Simulation summary

Ce2Ac2O7 (space group Fd-3m), ion: O, by: vacancy / the learned potential PET-OMat (on structures that it relaxed and DFT didn't) / migration barrier for O by vacancies, by a learned potential: 0.68 eV / migration barrier for O by vacancies in all three directions, by a learned potential: 0.91 eV
calcium uranate (CaUO4) (space group R-3m), ion: O, by: vacancy / the learned potential PET-OMat (on structures that it relaxed and DFT didn't) / migration barrier for O by vacancies, by a learned potential: 0.14 eV / migration barrier for O by vacancies in all three directions, by a learned potential: 3.22 eV